Simulation summary

Ga4CuPdY2 (Amm2) by DFT (r2SCAN) -> Y 4d PDOS at EF (states/eV/Y atom) 0.51, Pd 4d PDOS at EF (states/eV/Pd atom) 0.11, Cu 3d PDOS at EF (states/eV/Cu atom) 0.076, Ga 4s PDOS at EF (states/eV/Ga atom) 0.022, Ga 4p PDOS at EF (states/eV/Ga atom) 0.17
AgSrPoF (P4/nmm) by r2SCAN shifted to the HSE06 gap + spin-orbit coupling -> calculated onset energy in excess of the band gap Eg 0.09 eV, photon energy hν at the 10 per micron onset of direct absorption 2.28 eV, direct optical absorption coefficient α at λ = 589 nm 7.8 per μm, ideal PCE at 0.5 μm absorber thickness (direct transitions only) 21.2 %
C18H15AgN4O4 (P-1) by r2SCAN+rVV10 -> E_f -0.21 eV atom⁻¹
GaCs2Sb2 (Pnma) by r2SCAN+rVV10 -> mean Bader basin volume V_Bader of Cs 41.2 Å^3, mean Bader basin volume V_Bader of Ga 25.8 Å^3, mean Bader basin volume V_Bader of Sb 50.5 Å^3
C12H8CuN4S2 (C2/c) by r2SCAN+rVV10 -> effective mass of electrons at an angle of 17° to the normal of the ab plane 41 m_0
Cr (Im-3m) by DFT (r2SCAN) -> λ at the reflectance dip 470 nm, dip reflectivity R_dip 49 %
GaZn3Ba2Ge4 (P-4m2) by DFT (r2SCAN) -> bulk resistivity times mean free path along the axis where the product is largest 251 ×10⁻¹⁶ Ω m²
OsTl2Br2Cl4 (C2/m) by r2SCAN+rVV10 -> mean net atomic charge of Tl from Bader analysis 0.76 e, mean net atomic charge of Os from Bader analysis 1.39 e, mean net atomic charge of Br from Bader analysis -0.43 e, mean net atomic charge of Cl from Bader analysis -0.52 e